According to DFT (LDA), anatase-type tin(IV) oxide (uniaxially strained by +2% along [001]) has a static relative permittivity of 9. Experiment gives unstrained SnO2 (cassiterite, P42/mnm) a static permittivity of 13 (natural mineral, dielectric-liquid separation method).

According to DFT-PBE, Al₃PAs₂ (space group Imm2) (uniaxially strained by -1% along [100]) has a static relative permittivity of 11.

At the DFT (LDA) level, InGaAl₂N₄ (space group I-4) (uniaxially strained by +1.2% along [100]) shows a static relative permittivity of 10.

At the DFT (LDA) level, GeSiS₂Se₂ (space group C2) shows a static relative permittivity of 10.

At the DFT-PBE level, GeSiO4 (space group Cmmm) (at 8 GPa) shows a static relative permittivity of 12.

According to r2SCAN+D3(BJ), diantimony trisulfide (Sb₂S₃) (space group C2/m) (biaxially strained by -3% in the (001) plane) (remark: doubtful) has a static relative permittivity of 28. As measured, unstrained Sb2S3 (stibnite, Pnma) has a static permittivity of 15 (in the basal plane, 298 K, at 1 kHz).

At the DFT-PBEsol level, barium dihydride (BaH₂) (space group P6₃/mmc) shows a static relative permittivity of 21.

At the DFT-PBEsol level, Ba₂ZrSnO₆ (space group P4/mmm) shows a static relative permittivity of 31.